r2SCAN+rVV10 gives K3 Se2 Te2 V1 in Fmm2 a ⟨V_Bader⟩(K) of 22.8 Å³, a ⟨V_Bader⟩(V) of 11.8 Å³, a ⟨V_Bader⟩(Te) of 52.9 Å³ and a ⟨V_Bader⟩(Se) of 42.6 Å³.

r2SCAN meta-GGA predicts that Al2 Ca3 Cu4 in C2/m has a ⟨V_Bader⟩(Ca) of 15.3 Å³, a ⟨V_Bader⟩(Cu) of 24.5 Å³ and a ⟨V_Bader⟩(Al) of 19.1 Å³.